When a vacuum-separated ZrO2 (001) slab containing 6 cation planes and constructed from the tetragonal structure (space group P42/nmc) (indexed with a = 3.6 Å, b = 3.6 Å, c = 5.2 Å, clean slab biaxially strained by -1.5%) is calculated with HSE06 on r2SCAN+rVV10 geometries (remark: not checked against measurements; the k-mesh can miss a band edge), the energy from the valence band maximum to the vacuum level (average of both surfaces) is 8.54 eV, the electron affinity averaged over both surfaces is 3.36 eV and the calculated electronic band gap (counting any surface states) is 5.18 eV.

We ran HSE06 on r2SCAN+rVV10 geometries on a freestanding HfO2 membrane with (011) faces and 8 cation layers, derived from the polar oIII polymorph (Pca2_1) (polar axis c, with 1 × (O²⁻ added on the positive face and O²⁻ taken off on the negative face) per 37 Å² cell) (remark: not checked against measurements; it may have no barrier to the lower form; only metastable; the k-mesh can miss a band edge) and found that its ionisation energy of the positively polarised face is 7.64 eV, its ionization potential of the negatively polarized surface is 5.82 eV, its EA (positive polar face) is 3.29 eV, its EA of the negatively polarized surface is 1.47 eV and its calculated electronic band gap (counting any surface states) is 4.35 eV.

We ran r2SCAN+rVV10 on a free-standing (-101) film of 8 cation layers cut from monoclinic (P21/c) Hf0.5Zr0.5O2 (Hf and Zr in alternate planes, with 1 HCl taken up on each face per 35 Å² cell) (remark: the same calculation in HSE06 missed its lab check; sensitive to the arrangement of H; the k-mesh can miss a band edge) and found that its average bulk-referenced IP of the two surfaces is 8.11 eV.